{"compound": "wurtzite AlN", "space_group": "P63mc", "system": "Ti on Al's site next to interstitial H, charge +1, spin 1/2, about Cs symmetry, nucleus: N with 1 H at 1.03 Å, 3 Al at 1.96 to 1.98 Å and 1 Ti at 2.14 Å, 2.14 Å from the atom with the most spin", "method": "DD-PBE0 on HSE06 geometries", "remark": "this charge is never the stable one", "isotropic hyperfine parameter A_iso of ¹⁴N [MHz]": -2.81, "¹⁴N anisotropic hyperfine constant b (A∥ = a + 2b) [MHz]": 1.01, "CQ(¹⁴N) [MHz]": 2.29, "Voronoi atomic spin population ρ [electrons]": 0.030}